According to transition-state theory on r2SCAN+rVV10 (no better than guessing on published processes), the initial uptake of bis(ethylcyclopentadienyl)ruthenium after the inhibitor acetic acid (100 Pa; a full layer wherever it stays) on bare Co(0001) versus methylated amorphous SiO2 (a model of SiOCH), with 2.8 Si-CH3 and 1.4 OH per nm² (precursor at 10 Pa) (remark: this method missed its lab check on sticking probabilities; first steps on ideal surfaces, not a film's selectivity; one patch of a glass that a learned potential made; the slab may have a lower form; this approach missed its lab check on selectivity) has a decadic logarithm of the uptake rate ratio r(Co(0001))/r(SiOCH) at 150 °C of 6.9.